Calculated properties

Calculations on H2O* + Cl* → HCl* + OH* over Ir(111) at an Cl precoverage of 7.8 per nm² (slab cell with a surface area of 1.03 nm²) with harmonic transition-state theory on optB88-vdW//rev-vdW-DF2 (remark: the same calculation in rev-vdW-DF2 missed its lab check on clean surfaces' barriers; the layer rearranges into a higher form than its reference, and a lower one may exist; the barrier may be too high, as the path starts above the reactants' lowest state; the search may have missed a lower arrangement of the layer) yield a log10 of the forward rate constant in s⁻¹ (200 °C, per site at unit coverages) of 1.5, a log10 of the forward rate constant in s⁻¹ (300 °C, per site at unit coverages) of 3.6, a log10 of the forward rate constant in s⁻¹ (400 °C, per site at unit coverages) of 5.1 and a log10 of the backward rate constant in s⁻¹ (300 °C, per site at unit coverages) of 11.0. Calculations on a vacancy–vacancy defect pair (V_{O}–V_{O}) in low quartz (silica) (total magnetization (μB): 0 for q = 0, 1 for q = -1, metastable minimum for q = 0) with r²SCAN (remark: such values missed their lab check) yield a relaxation energy (charge 0, from the geometry of charge -1) of 1.28 eV, a Huang Rhys factor (charge 0, from the geometry of charge -1) of 43, an effective phonon energy (charge 0, along the 0/-1 configuration coordinate) of 24 meV, an effective phonon energy (charge -1, along the 0/-1 configuration coordinate) of 26 meV and an emission width at 0 K (hole capture at charge -1) of 0.59 eV. Calculations on CH3NH* dissociation to CH3N* + H* on the (110) face of Al-terminated D0₂₃ (ZrAl3-type) ZrAl3 with RPBE//rev-vdW-DF2 (remark: not checked against measurements) yield a reaction energy (each species adsorbed separately) of 0.45 eV. With binary-encounter-Bethe (BEB) theory on G0W0 levels//ωB97X-D3(BJ), we obtain for gaseous CH2ClBr (name: bromochloromethane) (remark: not checked against measurements) an electron-impact ionization rate coefficient (Maxwellian electrons, kT = 2 eV) of 2.5e-16 m³/s, an electron-impact ionization rate coefficient (Maxwellian electrons, kT = 3 eV) of 2.2e-15 m³/s, an electron-impact ionization rate coefficient (Maxwellian electrons, kT = 5 eV) of 1.5e-14 m³/s and an electron-impact ionization rate coefficient (Maxwellian electrons, kT = 10 eV) of 7.6e-14 m³/s. Calculations on Tc on Ti's site in rutile TiO2 (P42/mnm) (charge +2, spin 1/2, about C2 symmetry, nucleus: Tc with 6 O at 1.74 to 2.12 Å, part of the defect and with the most spin) with DD-PBE0 on HSE06 geometries (remark: not checked against measurements) yield a quadrupole coupling eQVzz/h of ⁹⁹Tc of -60.7 MHz. Calculations on a C atom (in C6H15O3Si; bonded to 3 H and C; one of 3 alike) of reacted Si(OEt)4 (split into C6H15O3Si (on Hf and O) and C2H5O (on Hf)) on monoclinic HfO2(001) after fluorination, with 7.6 F atoms/nm² in bridge sites (at a coverage of 0.95/nm²) with r²SCAN ΔSCF on r²SCAN+rVV10 geometries (remark: its lab check passed, but had no case like this; one of several forms of this termination; the surface is metastable, as it has a lower form; other products may be lower) yield a core-level C 1s binding energy (from the vacuum level of the adsorbate-free surface, calibrated to one measured line) of 290.79 eV. With r²SCAN ΔSCF on r²SCAN+rVV10 geometries, we obtain for an O atom (bonded to H and C; donating 2 H bonds to O) of intact adsorbed acetylacetone (enol) on bare (111) face of Cu2O (at a coverage of 0.81/nm²) (remark: its lab check passed, but had no case like this; another termination may be more stable; the surface is metastable, as it has a lower form; includes a rearrangement of the slab) an initial-state part of the O 1s shift (relative to the substrate's own line) of 1.03 eV. With r²SCAN, we obtain for an O atom (neighbours In at 2.03 Å (which has 5 O), In at 2.07 Å (5 O), In at 2.10 Å (6 O); 2.58 Å from the defect) at an O vacancy with one H 4.6 Å away (charge +1; as H on metal; the missing O was bonded to 1 In and 3 Zn; the metals nearest to the vacant site are Zn at 1.9 Å, Zn at 2.3 Å, In at 2.6 Å, Zn at 2.9 Å and Ga at 3.2 Å) in a-InGaZnO4 (cooling rate 270 K/ps) (remark: not checked against measurements; a learned potential made the glass; includes a lasting rearrangement of the glass; without the cell's charged background, about 0.2 eV higher per unit of positive charge; with the core hole its sign may differ) an initial-state O 1s binding-energy shift (relative to its element's mean in the defect-free film) of -0.53 eV and an initial-state O 1s binding-energy shift (relative to the same atom without the defect) of -1.16 eV. With rev-vdW-DF2, we obtain for Ru(dmpd)2 adsorbed on Ru(0001) precovered with 1.3 dmpd per nm² (1.59 nm² cell, dmpd: 2,4-dimethylpentadienyl) a net Bader charge on the adsorbate of -0.30 e, a work function change on adsorption of -0.25 eV and a highest harmonic wavenumber of the adsorbate of 3109 cm-1. With r²SCAN molecular dynamics, we obtain for one impact of a neutral 25 eV Kr atom on silicon (100) (clean p(2×2) buckled-dimer starting surface, added chlorine coverage 10.2 nm⁻²) (perpendicular incidence, path 1.55 Å from one Cl lying 0.7 Å below the top and 1.81 Å from a second Cl lying 1.9 Å below the top, slab temperature 0 K) (remark: one trajectory, not a mean) a greatest depth of the Kr (below the host's highest atom, negative above it) of 3.56 Å, a closest approach of the projectile to any Cl atom of 2.12 Å, a closest approach of the projectile to any Si atom of 2.45 Å, a greatest recoil energy of any of the slab's Si atoms of 1.61 eV and a greatest recoil energy of any of the slab's Cl atoms of 4.84 eV. With ωB97M-V//ωB97X-D3(BJ), we obtain for gaseous Mo(acac)3 (name: tris(acetylacetonato)molybdenum) (remark: spin-contaminated) a C 2p share of the extra electron's orbital in the relaxed anion of 59 %, a Mo 4d share of the extra electron's orbital in the relaxed anion of 17 %, a O 2p share of the extra electron's orbital in the relaxed anion of 13 %, a H 1s share of the extra electron's orbital in the relaxed anion of 8 % and a root-mean-square radius of the extra electron's orbital in the relaxed anion of 2.3 Å. With binary-encounter-Bethe (BEB) theory on G0W0 levels//ωB97X-D3(BJ), we obtain for gaseous P(O)H2 (name: dihydridooxophosphorus) (remark: not checked against measurements) a total electron-impact ionization cross section at 70 eV of 5.65 Å², a total electron-impact ionization cross section at 100 eV of 5.54 Å², a total electron-impact ionization cross section at 200 eV of 4.44 Å², a total electron-impact ionization cross section at 500 eV of 2.63 Å² and a total electron-impact ionization cross section at 1000 eV of 1.60 Å². Calculations on an ordered monolayer of the sulfonic acid C8H18O3S (R-SO3H → RSO3* + ½ H2, R = octyl) on unmodified nickel (111) (Γ = 3.85 molecules nm⁻², 1/cell) with optB88-vdW on rev-vdW-DF2 geometries (remark: not checked against measurements; noisy by about 0.05 eV) yield a work function of the uncoated surface of 5.39 eV. Calculations on a substitutional Au dopant (Au_{C}) in carbon (C) (Fd-3m, cubic) (charge -2, spin 1/2, about Cs symmetry, nucleus: C with 4 C at 1.49 to 1.57 Å, 1.49 Å from the atom with the most spin, mean of 2 alike) with r²SCAN on HSE06 geometries yield a net spin on the atom (in its Voronoi cell) of -0.004 electrons. Calculations on the gas-phase insertion MoH2(EtCp)2 + SiH2 → MoH(EtCp)2(SiH3) with PBE0-D3(BJ)//ωB97X-D3(BJ) (remark: the same calculation in ωB97M-V missed its lab check on transition metals' reaction enthalpies) yield a reaction enthalpy at 298 K of -288.2 kJ/mol. Calculations on gaseous AlCl2(NiPr2) (name: dichloro(diisopropylamido)aluminium) with binary-encounter-Bethe (BEB) theory on G0W0 levels//ωB97X-D3(BJ) (remark: not checked against measurements) yield an electron-impact ionization rate coefficient (Maxwellian electrons, kT = 2 eV) of 5.7e-16 m³/s, an electron-impact ionization rate coefficient (Maxwellian electrons, kT = 3 eV) of 5.1e-15 m³/s, an electron-impact ionization rate coefficient (Maxwellian electrons, kT = 5 eV) of 3.6e-14 m³/s and an electron-impact ionization rate coefficient (Maxwellian electrons, kT = 10 eV) of 2e-13 m³/s. With ωB97X-D3(BJ), we obtain for the gas-phase oxidative addition MoHCp(CO)2 + H2 → MoH3Cp(CO)2 a reaction entropy at 298 K and 1 bar of -124.6 J/(mol K) and a zero-point contribution to the reaction enthalpy of 14.8 kJ/mol. With HSE06 on r²SCAN geometries, we obtain for a single Pt impurity in carbon-doped silicon oxide (SiCOH) with 25% CH2 bridging (q = 0, cell-to-cell mean) (remark: not checked against measurements; the glass is a bond-switching model; a lower path may be missing) a barrier to migrate 10 Å from its lowest site of 1.99 eV. Calculations on an ordered monolayer of the carboxylic acid C12H22O2 (R-COOH → RCOO* + ½ H2, R = undec-10-enyl) on unmodified tantalum (110) with BEEF-vdW on rev-vdW-DF2 geometries (remark: not checked against measurements; a small difference, which magnifies errors; at one density or more, a carboxylate has bent over, and binds through its carbon too) yield a reaction energy per added molecule (on going from 3.72 to 4.35 per nm², negative if favourable) of -3.0 eV and a reaction energy per added molecule (on going from 4.35 to 5.21 per nm², negative if favourable) of -1.2 eV. With transition-state theory on HSE06-D3(BJ)//r²SCAN+rVV10, we obtain for the reaction H2Se(g) → SeH* + H* (dissociative adsorption) at the two atoms of one dimer (bare As and bare As) on clean (001) surface of GaAs in the c(4×4)β structure (middle dimer in its block, cell area 1.28 nm²) (remark: r2SCAN+rVV10 missed its lab check on barriers) a log10 of the rate of crossing the barrier in s⁻¹ (from the gas at 1 Torr, per free site, 400 °C) of -3.6, a log10 of the rate of crossing the barrier in s⁻¹ (from the gas at 1 Torr, per free site, 550 °C) of -2.4, a log10 of the rate of crossing the barrier in s⁻¹ (from the gas at 1 Torr, per free site, 700 °C) of -1.5, a log10 of the rate constant of crossing the barrier in s⁻¹ (from the adsorbed state, 400 °C) of 3.5, a log10 of the rate constant of crossing the barrier in s⁻¹ (from the adsorbed state, 550 °C) of 5.0 and a log10 of the rate constant of crossing the barrier in s⁻¹ (from the adsorbed state, 700 °C) of 6.0. Calculations on Ti replacing Al (Ti_{Al}) in IrAl (Pm-3m, cubic) with r²SCAN (remark: not checked against measurements; the ideal crystal is unstable in this method) yield a solution energy (against bulk Ti and bulk Al) of 0.21 eV. With PBEsol on HSE06 geometries, we obtain for a native Si interstitial (Si_{i}) in 4H-silicon carbide (P6_3mc, hexagonal) (4H polytype, charge +1, spin 1/2, about C1 symmetry, nucleus: C with 4 Si at 1.87 to 1.90 Å, 6.64 Å from the atom with the most spin) (remark: this charge is never the stable one; probably depends on the cell's size; sensitive to the k-mesh) a net spin on the atom (in its Voronoi cell) of 0.013 electrons. Calculations on the gas-phase ion-pair formation e⁻ + Zr(NHMe)(NMe2)3 → Zr(NMe2)3⁺ + NHMe⁻ + e⁻ with r²SCAN-D4//ωB97X-D3(BJ) (remark: not checked against measurements) yield a thermochemical threshold energy at 0 K of 8.61 eV. Calculations on W replacing La (W_{La}) in cubic lanthana (Wyckoff 24d, CN = 6 (O), d_avg = 2.45 Å) with r²SCAN with HSE06 band edges (remark: spin-orbit coupling matters here, and is left out; less sure for a partly filled d or f shell; r2SCAN misplaces the host's 4f levels; a charge may not be stable; the host's gap may be too narrow) yield a transition level above valence band (-1/-2) of 4.65 eV and a transition level below conduction band (-1/-2) of 0.28 eV.